N2O* → NO* + N* on Mo(110) already carrying 1.8 × 10¹⁴ CH2CHCHCH2/cm² (slab area 1.12 × 10⁻¹⁴ cm² per cell) was studied in RPBE//rev-vdW-DF2 (remark: the layer has a lower arrangement that the search missed; the layer rearranges into a higher form than its reference, and a lower one may exist), where its energy of the transition state relative to the gas-phase reactant equals -1.37 eV.